Crystal & Space group & System & Theory & ⟨d(Si–O)⟩ over 3 O neighbors of the defect Si [Å] \\
\hline
HfSiO4 & I41/amd & Si–vacancy defect pair (Si_{Hf}–V_{O}), C1 geometry, q = -1 & HSE06 at r2SCAN's lattice & 1.737 \\